| Compound | Symmetry | Case | observed | Functional | Remark | Result |
|---|---|---|---|---|---|---|
| Hg<sub>3</sub>La<sub>2</sub>Ba | P4/mmm | - | - | PET-OMAD-S (machine-learned potential) | - | mean atomic volume 30.1 Å^3/atom |
| PdPtH6 | R-3 | - | - | PBEsol | without LO-TO splitting | maximum zone-center phonon frequency (no LO-TO splitting) 1984 1/cm |
| Ca<sub>2</sub>SrSe<sub>3</sub> | P-3m1 | - | - | optB88-vdW | - | computed E<sub>gap</sub> 2.34 eV |
| Ti4PAsBiSb | P2/m | -1.5% biaxial strain in the (001) plane | - | MACE-MPA-0 (machine-learned potential) | - | E<sub>strained</sub> − E<sub>unstrained</sub> 3.501 meV/atom; mean biaxial stress (tension positive) -2.002 GPa |
| zinc-blende cadmium sulphide | F-43m | +6.75% [001]/[110] shear strain | unstrained CdS (P63mc): static permittivity = 9.02 (300 K, for shear acoustic mode) | PBEsol+D3(BJ) | doubtful | static k value 9.7 |
| Ag7Al | Fm-3m | - | - | PET-OMat-S (machine-learned potential) | - | mean atomic volume 17.5 Å^3/atom |
| Ni<sub>2</sub>PdW | I-4m2 | - | - | HSE06 | - | E<sub>f</sub> 0.07 eV atom⁻¹ |
| GaIn<sub>3</sub>S<sub>4</sub> | R3m | - | - | HSE06+D3(BJ) | - | elastic stiffness c13 15.78 GPa; elastic stiffness c33 45.76 GPa; elastic stiffness c44 13.76 GPa; ν (Hill average) 0.258 |